Simulation summary

Within DFT (LDA), Ca4Zn2Ni3Ru in Cm, monoclinic (remark: doubtful: it includes the strain energy of another functional's geometry) is found to have a mixing energy relative to Ca2ZnNi2 and Ca2ZnRu2 in the Immm structure of 15.68 meV per atom.